Crystal; System; Theory; Result
aqueous [Cu(C4H5O6)(H2O)5]⁺ ion; "octahedral, doublet, ligand bound by 1 carboxyl O, protonated at alcohol O ×2 and carboxyl O; ligand, in any protonation state: L-tartrate"; B3LYP-D4/C-PCM with 12 explicit outer waters; "mean bond length from Cu to the ligand's carboxyl O 1.962 Å; mean bond length from Cu to water 2.183 Å; number of hydrogen bonds donated to the outer waters 9; number of hydrogen bonds accepted from the outer waters 5"
[Cu(C3H2O4)2(H2O)]²⁻ in aqueous solution; "square pyramidal, doublet, ligand bound by 4 carboxyl O; ligand, in any protonation state: malonate"; B3LYP-D4/C-PCM with 12 explicit outer waters; "mean bond length from Cu to the ligand's carboxyl O 1.971 Å; mean bond length from Cu to water 2.296 Å; number of hydrogen bonds donated to the outer waters 2; number of hydrogen bonds accepted from the outer waters 9"
water-solvated [Cu(C2H3O2)(OH)(H2O)3] complex; "square pyramidal, doublet, ligand bound by 1 carboxyl O; ligand, in any protonation state: acetate"; B3LYP-D4/C-PCM with 12 explicit outer waters; "mean bond length from Cu to the ligand's carboxyl O 2.010 Å; mean bond length from Cu to hydroxide 1.945 Å; mean bond length from Cu to water 2.138 Å; number of hydrogen bonds donated to the outer waters 5; number of hydrogen bonds accepted from the outer waters 6"
aqueous [Cu(C2H3O2)2(H2O)3]; "square pyramidal, doublet, ligand bound by 2 carboxyl O; ligand, in any protonation state: acetate"; B3LYP-D4/C-PCM with 12 explicit outer waters; "mean bond length from Cu to the ligand's carboxyl O 2.018 Å; mean bond length from Cu to water 2.085 Å; number of hydrogen bonds donated to the outer waters 4; number of hydrogen bonds accepted from the outer waters 6"
aqueous [Cu(C3H6NO2)(H2O)4]⁺ ion; "octahedral, doublet, ligand bound by 1 amine N and 1 carboxyl O; ligand, in any protonation state: β-alaninate"; B3LYP-D4/C-PCM with 12 explicit outer waters; "mean bond length from Cu to the ligand's carboxyl O 1.991 Å; mean bond length from Cu to the ligand's amine N 2.000 Å; mean bond length from Cu to water 2.284 Å; number of hydrogen bonds donated to the outer waters 9; number of hydrogen bonds accepted from the outer waters 6"
water-solvated [Cu(C2H3O2)(H2O)] complex; "linear, singlet, ligand bound by 1 carboxyl O; ligand, in any protonation state: acetate"; B3LYP-D4/C-PCM with 12 explicit outer waters; "mean bond length from Cu to the ligand's carboxyl O 1.883 Å; mean bond length from Cu to water 1.900 Å; number of hydrogen bonds donated to the outer waters 2; number of hydrogen bonds accepted from the outer waters 4"